- strontium calcium oxide SrCa₃O₄ (space group Pm-3m): AM05 mean atomic volume 15 Å³/atom
- MgLaCu intermetallic (space group P4/nmm): r2SCAN+SOC E_f -0.1 eV/atom
- beryllium zinc cadmium selenide BeZn₂CdSe₄ (space group P-42m): evGW@r2SCAN theoretical direct gap Eg,dir 3.037 eV
- Ag₂Al₅ intermetallic (space group C2/m), cell parameters taken from Co₂Al₅: r2SCAN+rVV10 N(E) within ~0.2 eV of EF 0.291 states/eV per atom
- CsYSe2 (space group R3m): r2SCAN electron effective mass m* 0.54 m0
- aluminum vanadium oxide AlVO₄ (space group C2/m): HSE06 (remark: without LO-TO splitting) maximum zone-center phonon frequency (no LO-TO splitting) 1034 cm-1
- beryllium sulfide BeS (space group P4₂/mnm), +1% uniaxial strain parallel to [001]: r2SCAN average Poisson strain -0.257 %
- gold arsenide AuAs (space group I4/mmm), cell parameters taken from AuSb: optB88-vdW theoretical bandgap energy 0.0 eV